Calculated properties

When trigonal selenium (+2.4% biaxial strain in (0001), no Poisson relaxation) is calculated with r2SCAN+D3(BJ), the hole mass (harmonic mean over directions) is 0.429 m_e, the energy relative to the unstrained cell is 0.946 meV/atom and the mean in-plane stress, positive in tension is 0.633 GPa. Experiment gives unstrained Se (trigonal, P3121) a hole mass of 1.4 m_e (density-of-states).

When rhombohedral Au₅Sb in R32 is calculated with vdW-DF2, the formation energy is 0.11 eV/atom.

When beta-tetraphosphorus pentasulfide (-0.75% uniaxial deformation along [001]) is calculated with r2SCAN+D3(BJ) (remark: doubtful), the hole mass (harmonic mean over directions) is 1.423 m_e.

When orthorhombic ordered Mg₀.₄Zn₀.₆O in Imm2 (under biaxial strain of +1.5% in the (010) plane) is calculated with PBEsol, the hole mass (harmonic mean over directions) is 1.190 m_e, the energy relative to the unstrained cell is 3.526 meV/atom and the mean in-plane stress, positive in tension is 3.358 GPa.

When orthorhombic ordered GaP₀.₇₅As₀.₂₅ in Amm2 is calculated with PBE, the density is 4.307 g/cm³, the mean distance to the nearest neighbour is 2.395 Å, the lattice constant a is 3.934 Å, the lattice constant b is 7.869 Å, the lattice constant c is 11.13 Å and the mean distance from the Ga site to its 4 nearest neighbours is 2.410 Å.

We ran PBEsol on orthorhombic Ag₃Cd₂Zr₃ in Pmm2 and found that its formation energy is 0.01 eV/atom.

We ran PET-OMat-S (machine-learned potential) on GeVN2 in R-3m and found that its volume is 10.3 Å³/atom.

When MgCd2S3 in P63mc (at 6 GPa) is calculated with PBEsol, the volume is 22.0 Å³/atom.

We ran HSE06@PBE on K2PtC2 in P-3m1 and found that its calculated band gap is 1.67 eV.

We ran PBE on monoclinic N₅Nb₃V₂ in C2/m (remark: not the ground state) and found that its density of states within about 0.2 eV of the Fermi level is 0.629 states/eV per atom, its spin polarisation near the Fermi level is 27.42 % and its largest spin moment on one atom is 0.729 μB.

We ran PBEsol on tetragonal NVW in P4/nmm (fixed ZrWN cell) and found that its density of states within about 0.2 eV of the Fermi level is 0.459 states/eV per atom, its Drude plasma energy (mean over directions) is 5.494 eV, its Drude plasma energy (in the basal plane) is 6.718 eV, its Drude plasma energy (along c) is 0.548 eV, its resistivity times mean free path, ρλ (mean over directions) is 10.57 10⁻¹⁶ Ω m² and its resistivity times mean free path, ρλ (in the basal plane) is 7.082 10⁻¹⁶ Ω m².

When Ni3Te2 in P21/m (-0.5% biaxial strain in the (001) plane) is calculated with revPBE, the density of states within about 0.2 eV of the Fermi level is 0.983 states/eV per atom, the energy relative to the unstrained cell is 0.397 meV/atom and the mean in-plane stress, positive in tension is -0.801 GPa.